- CaLaAg4Si4 [P4/mmm], Ge atom occupying a Si lattice site (Ge_Si) (site 1 of 2), 1 out of 16: HSE06 electronic density of states near the Fermi level (within about 0.4 eV) 0.227 states/eV per atom
- Ir3RhSi4 [Pm], neutral interstitial Ir (Ir_i), 32-atom host supercell: HSEsol (remark: doubtful: a label or description may not fit the structure that was computed) electronic density of states near the Fermi level (within about 0.4 eV) 0.233 states/eV per atom
- ZrAl2Si (100) surface [I4/mmm], 5.7-Å-thick slab: MS-PBEl surface energy 1.69 J m-2
- Ta2NbMoSe8 [P-6m2], In atom occupying a Nb lattice site (In_Nb), 1 out of 4: r²SCAN+D3(BJ) lattice parameter along the a axis 3.428 Å, c-axis lattice parameter 25.97 Å, mean distance between the dopant and its 6 nearest neighbours 2.713 Å, relative change in mean atomic volume 1.107 %
- Cr2InCl6 [P-31m]: r²SCAN+rVV10 magnetic moment 0.78 μB per atom
- InMnF3 [C2/m], (100) surface, 16.2 Å film: PBEsol (remark: not the ground state) highest spin moment of any atom 4.289 μB
- Ti4TaRu [C2/m], Zr atom occupying a Ti lattice site (Zr_Ti) (next to 1 Ru), 1 out of 24: rev-vdW-DF2 electronic density of states near the Fermi level (within about 0.4 eV) 1.189 states/eV per atom
- Mg2Y6C (001) surface [C2/m], 11.4-Å-thick slab: r2SCAN electronic density of states near the Fermi level (within about 0.2 eV) 1.475 states/eV per atom